Simulation summary

Q: What does HSE06+D3 give for tetragonal Al7TlP8S32 [I-4]?
A: The formation energy from the elements is -0.61 eV atom⁻¹.

Q: What does r²SCAN give for orthorhombic Y5Ge6 [Cmmm]?
A: The formation energy from the elements is -0.86 eV atom⁻¹.

Q: What does LDA give for rhombohedral NbAlMg2O6 [R3]?
A: The formation energy from the elements is -3.13 eV atom⁻¹.

Task: estimate the r²SCAN result for orthorhombic Zn2CuO3 [Imm2].
Answer: formation energy from the elements -1.23 eV atom⁻¹

Q: What does r²SCAN give for NbSb [P4/n]?
A: The formation energy from the elements is -0.27 eV atom⁻¹.

Task: estimate the r²SCAN result for Tl2Ba2HfNb2O10 [Cmcm].
Answer: formation energy from the elements -2.85 eV atom⁻¹

Task: estimate the r²SCAN result for Ca2Mo3As3 [P-6m2].
Answer: formation energy from the elements -0.75 eV atom⁻¹

Q: What does r²SCAN give for monoclinic AlMg3Cu8GdSi3Te4Se12 [Pm]?
A: The formation energy from the elements is -0.64 eV atom⁻¹.

Q: What does r2SCAN+rVV10 give for orthorhombic AgY2KTe4 [Cmcm]?
A: The formation energy from the elements is -1.36 eV atom⁻¹.

Task: estimate the r2SCAN+rVV10 result for tetragonal ThCaTe2 [P4/mmm].
Answer: formation energy from the elements -1.47 eV atom⁻¹

Experiment gives Fe3Si (Fm-3m) a formation enthalpy of -93.72 kJ/mol, or -0.2428 eV/atom.
Q: What does r²SCAN give for cubic Fe3Si [Pm-3m]?
A: The formation energy from the elements is -0.20 eV atom⁻¹.

Task: estimate the r²SCAN result for monoclinic Mo36N19 [C2/m].
Answer: formation energy from the elements -0.37 eV atom⁻¹

Q: What does r²SCAN give for hexagonal AlTaZr2C2 [P6_3/mmc]?
A: The formation energy from the elements is -0.79 eV atom⁻¹.

Task: estimate the HSE06 result for trigonal HfNdSbO6 [P312].
Answer: formation energy from the elements -2.77 eV atom⁻¹

Q: What does r²SCAN give for triclinic ReW2VO12 [P-1]?
A: The formation energy from the elements is -2.15 eV atom⁻¹.

Task: estimate the r2SCAN+rVV10 result for rhombohedral Zn8Zr2Sr2Na [R3m].
Answer: formation energy from the elements -0.26 eV atom⁻¹

Task: estimate the r²SCAN result for triclinic WTaY5O12 [P-1].
Answer: formation energy from the elements -3.51 eV atom⁻¹

Q: What does r2SCAN+rVV10 give for SbS2 [P-3m1]?
A: The formation energy from the elements is -0.15 eV atom⁻¹.

Q: What does r²SCAN give for hexagonal Zn3LaN3 [P6_3/mmc]?
A: The formation energy from the elements is -0.47 eV atom⁻¹.

Q: What does HSE06 give for B3 BeTe?
A: The formation energy from the elements is -0.50 eV atom⁻¹.

Task: estimate the r²SCAN result for BaBPO5 [P3121].
Answer: formation energy from the elements -2.91 eV atom⁻¹

Q: What does r²SCAN give for Cu3Mn3O8 [P43212]?
A: The formation energy from the elements is -1.53 eV atom⁻¹.

Task: estimate the r2SCAN+rVV10 result for KIr2Sb2 [P4/nmm].
Answer: formation energy from the elements -0.20 eV atom⁻¹

Task: estimate the r2SCAN+U result for trigonal WFeNaK3O8 [P3m1].
Answer: formation energy from the elements -1.83 eV atom⁻¹

Experimentally, Sc2O3 (Ia-3) has a formation enthalpy of -1918.8 kJ/mol (298 K).
Q: What does r2SCAN+U give for cubic Sc2O3 [Ia-3] (without spin polarization)?
A: The formation energy from the elements is -3.95 eV atom⁻¹.

Q: What does r2SCAN+U give for triclinic VAl2Li2O5 [P-1]?
A: The formation energy from the elements is -2.82 eV atom⁻¹.

Q: What does r2SCAN+rVV10 give for trigonal SrTh2SiBiSb [P3m1]?
A: The formation energy from the elements is -0.94 eV atom⁻¹.

Q: What does r²SCAN give for tetragonal ReTi15Mg4N20 [P4/m]?
A: The formation energy from the elements is -1.69 eV atom⁻¹.

Task: estimate the r²SCAN result for hexagonal MoTaS3 [P6_322].
Answer: formation energy from the elements -1.03 eV atom⁻¹

Q: What does r2SCAN+rVV10 give for monoclinic Sn3GaCuMgAs6 [P2_1]?
A: The formation energy from the elements is -0.15 eV atom⁻¹.

Q: What does r²SCAN give for triclinic V2Ca3H4Si2O8 [P-1]?
A: The formation energy from the elements is -2.18 eV atom⁻¹.

Q: What does r²SCAN give for rhombohedral Zr4PtC2Cl3 [R-3m]?
A: The formation energy from the elements is -1.39 eV atom⁻¹.